DFT results

- α-cristobalite SiO2(101) slab with 4.9 OCH3 per nm² on its surface, recoil ejection of SiO(CH3) from the surface, 31.68 eV of recoil energy imparted along the outward normal to the entire SiO(CH3) moiety, attached via 3 Si–O bonds with its Si lying 3.33 Å beneath the topmost atom, 1.63 nm² simulation cell, 0 K, single run: r²SCAN molecular dynamics maximum atomic displacement in the slab as the SiO(CH3) clears the surface 0.89 Å
- initially clean TiN(100) with 1.4 F atoms added per nm², recoil ejection of TiF from the surface, 8.762 eV of recoil energy imparted along the outward normal to the entire TiF moiety, attached via 5 Ti–N bonds with its Ti lying 1.83 Å beneath the topmost atom, 0.71 nm² simulation cell, 0 K, single run: r²SCAN molecular dynamics maximum atomic displacement in the slab as the TiF clears the surface 0.18 Å